Calculated properties

GaAlSeS in P-3m1, sheet, 4 layers
functional: HISS
ionization energy: 6.87 eV

kyanite (Al2SiO5), Be_Si (site 1 of 2), 1 in 4
functional: DFT-PBEsol
energy of substitution: 5.91 eV

Cu3AsS4 in P-43m, #215, Ag_Cu, 1 in 12
functional: DFT-r2SCAN
energy of substitution: 0.64 eV

Au2Pd7 in C2/m, #12
functional: DFT-r2SCAN
average nearest-neighbor distance around Au (CN = 12): 2.812 Å